Computed values

| Crystal | Space group | Case | Theory | Result |
|---|---|---|---|---|
| AlInTi₄C₂ | P6̄m2 | - | PET-OMat-S (machine-learned potential) | volume 15 Å³ per atom |
| Cd₂BaP₂ | P3̄m1 | biaxially strained by -0.5% in the (112̄0) plane | PBE | strain normal to the (11-20) plane 0.288 % |